| crystal | symmetry | method | QP energy gap at the vertex-corrected QSGW level [eV] | minimum direct band gap from QSGW with vertex corrections [eV] |
|---|---|---|---|---|
| LiZnInN₂ | I2₁2₁2₁, #24 | QSGW with the vertex | 1.53 | 1.53 |